Computed values

| compound | symmetry | method | remark | E_form [eV per atom] |
|---|---|---|---|---|
| VLuN₂ | P6₃/mmc | TPSS | doubtful: it includes the strain energy of another functional's geometry | -1.42 |
| Ba2TiPbO6 | Fm-3m | MACE-MPA-0 (machine-learned potential) | - | -2.52 |
| TiTaMo2 | F-43m | hybrid DFT (HSE06) | - | -0.02 |
| Au₂V | I4/mmm | DFT-PBEsol | not the ground state | -0.01 |
| AgCuY | C2/m | hybrid DFT (HSE06) | doubtful: it includes the strain energy of another functional's geometry | -0.29 |
| RbRhS2 | R3m | vdW-DF2 | - | -1.00 |
| Sr6SnS8 | Fm-3m | DFT (LDA) | doubtful: it includes the strain energy of another functional's geometry | -1.92 |
| Y₄Si₃Ge | Cm | DFT (r2SCAN) | - | -0.93 |
| In₂NdLaO₂ | Imma | DFT-PBEsol | - | -2.11 |
| Mg₆Si₂N | Fm3̄m | LAK | doubtful: it includes the strain energy of another functional's geometry | -0.21 |
| AlCu₄Sc | F4̄3m | DFT (r2SCAN) | - | -0.32 |
| Nb7Ge | Pm-3 | PET-OMat-S (machine-learned potential) | - | -0.11 |
| InLa₂Si | Amm2 | WC | doubtful: it includes the strain energy of another functional's geometry | -0.58 |
| ZnPtNb | P6̄m2 | DFT (LDA) | - | -0.52 |
| HfMoVN3 | Imm2 | DFT-PBEsol | - | -1.09 |
| Nb₂VC₂ | Immm | hybrid DFT (HSE06) | - | -0.64 |
| Ru₃ZrB | Pm3̄m | hybrid DFT (HSE06) | doubtful: it includes the strain energy of another functional's geometry | -0.64 |
| Sc3CoAl3Si2 | P-62m | MACE-MPA-0 (machine-learned potential) | - | -0.75 |
| SnGaIn₄Sc₆ | I4/mmm | PET-MAD-S 1.6 (machine-learned potential) | - | -0.57 |
| InAl₃PAsSb₂ | Cm | hybrid DFT (HSE06) | - | -0.34 |
| NiGe₂ | Pnnm | DFT (r2SCAN) | - | -0.07 |
| CuNiCa | Imma | DFT-PBEsol | - | -0.15 |
| PtCa₂O₄ | Pbam | optB86b-vdW | - | -2.24 |
| CdRuSrH₆ | R3m | AM05 | - | -0.36 |